{"formula": "Br4 Cs2 Pb1", "sg": "C2/m", "xc": "r2SCAN+rVV10", "computed direct gap Eg,dir [eV]": 3.377}
{"formula": "Br6 Ca1 Sr2", "sg": "C2/m", "case": "-1.5% uniaxial strain parallel to [001]", "xc": "HSE06+D3", "average volume per atom [Å^3/atom]": 34}
{"formula": "In2 Ir2 Mg1 Nb3 Ni1", "sg": "Amm2", "xc": "r2SCAN", "density [g/cc]": 10.83, "nearest-neighbor distance averaged over all atoms [Å]": 2.671, "unit-cell edge length a [Å]": 2.974, "b [Å]": 13.14, "length of lattice vector c [Å]": 7.657, "avg. NN distance at the Nb site (13 neighbors) [Å]": 2.931}
{"formula": "Ca2 Cr1 P3", "sg": "P-1", "case": "-3% biaxial (001) strain at constant perpendicular cell length", "xc": "HSE06", "DOS near EF (about ±0.4 eV) [states/eV per atom]": 0.187, "E_strain [meV atom⁻¹]": 15.04, "avg. in-plane stress (+ = tension) [GPa]": -4.166}